r2SCAN+U gives rhombohedral Co3TeO6 [No. 146] an electron band mass of 0.42 mₑ.